Calculated properties

compound, space group, system, theory, remark, result
gas-phase reaction SiEtF3 → SiF3 + Et, -, -, a collision-limit estimate on ωB97M(2)//PBE0-D3(BJ), not checked against measurements, log10 of the upper-bound first-order rate constant (s⁻¹) in the high-pressure limit at 200 °C -25.8; log10 of the upper-bound first-order rate constant (s⁻¹) in the high-pressure limit at 300 °C -17.9; log10 of the upper-bound first-order rate constant (s⁻¹) in the high-pressure limit at 400 °C -12.3
isolated Ni⁰–Mo⁰ atom pair, -, "lowest electronic state obtained, classical binary collision, repulsive part of the potential only, energy in the centre-of-mass frame", scalar-relativistic r²SCAN, not checked against measurements, σMT(E = 100 eV) 3.70 Å²; σMT(E = 300 eV) 2.38 Å²; σMT(E = 1000 eV) 1.37 Å²; σMT(E = 3000 eV) 0.737 Å²
"aluminum and titanium co-doped monoclinic Hf0.5Zr0.5O2 (P21/c) on 12.5% and 6.25% of cation sites respectively, with 3.12% of O sites vacant for charge compensation", -, "fully relaxed Hf13Zr13Al4Ti2O62 supercell, one special quasi-random structure", HSE06 on r²SCAN+rVV10 geometries, not checked against measurements; a more distorted form of the stress-free polar phase is lower, "highest occupied level relative to that of the polar Pca2_1 phase, aligned at the anions -0.04 eV; conduction band minimum relative to that of the polar Pca21 phase (aligned at the anions) 0.12 eV"
CuAl2 (copper dialuminide), I4/mcm, point defect Cu_i, RPBE + dilute-defect thermodynamics, not checked against measurements, effective E_f of the defect in stoichiometric material at low T 0.98 eV
polar orthorhombic (Pca21) Hf0.5Zr0.5O2 with N on 3.12% of the anion sites and compensating vacancies on 1.56% of the O sites, -, "(001) film at 0% biaxial strain, one quasi-random Hf16Zr16O61N2 cell, single domain, axis 1 the long one and 3 along the polarization as counted from fluorite", PBEsol, not checked against measurements, "effective piezoelectric coefficient d33,f of a clamped film along the film normal -2.85 pm/V"
the (-312) twin boundary in β-Ga2O3, -, -, r2SCAN, a lower structure may exist, r_max of interstitial sites (site centre to nearest nucleus) 2.12 Å
wurtzite GaN, P63mc, "interstitial N, net spin 2 μB at charge +1 and 1 μB at charge 0", r²SCAN + one-dimensional multiphonon theory with HSE06 coupling, "from an extrapolated curve; other routes probably dominate; such values missed their lab check badly, and real capture can be far faster", "electron capture cross-section σn at 300 K via direct multiphonon emission, defect charge q = +1 before capture 2.3e-15 cm²"
antipolar Pbca-ZrO2 with 9.38% of the host cations replaced by cerium, -, "fully relaxed Zr29Ce3O64 supercell, one special quasi-random structure", LDA, -, shortest axis of the pseudocubic unit cell 5.031 Å; second-longest pseudocubic lattice parameter 5.074 Å; length of the longest pseudocubic cell edge 5.231 Å